Hf0.5Zr0.5O2 in the antipolar Pbca structure with a cation-site Ce doping level of 6.25% (epitaxially strained to the (111) plane of the polar phase at -2% biaxial strain, in its own lowest-energy orientation, single Hf15Zr15Ce2O64 SQS) was studied in r2SCAN+rVV10, where its average AIM (Bader) charge of Ce equals 2.41 e, its average AIM (Bader) charge of Hf equals 2.73 e, its average AIM (Bader) charge of Zr equals 2.69 e and its average AIM (Bader) charge of O equals -1.34 e.
Within r2SCAN+rVV10, ZrO2 in the antipolar Pbca structure with a cation-site Ce doping level of 6.25% (epitaxially strained to the (111) plane of the polar phase at -1% biaxial strain, in its own lowest-energy orientation, single Zr30Ce2O64 SQS) is found to have an average AIM (Bader) charge of Ce of 2.41 e, an average AIM (Bader) charge of Zr of 2.69 e and an average AIM (Bader) charge of O of -1.34 e.
Within r2SCAN+rVV10, HfO2 in the antipolar Pbca structure with a cation-site Ce doping level of 6.25% (epitaxially strained to the (111) plane of the polar phase at +3% biaxial strain, in its own lowest-energy orientation, single Hf30Ce2O64 SQS) is found to have an average AIM (Bader) charge of Ce of 2.42 e, an average AIM (Bader) charge of Hf of 2.73 e and an average AIM (Bader) charge of O of -1.36 e.
Pbcn-phase HfO2 with Ce substituting 12.5% of the cations (cell and ions relaxed to zero stress, single Hf28Ce4O64 SQS cell) was studied in r2SCAN+rVV10, where its average AIM (Bader) charge of Ce equals 2.43 e, its average AIM (Bader) charge of Hf equals 2.74 e and its average AIM (Bader) charge of O equals -1.35 e.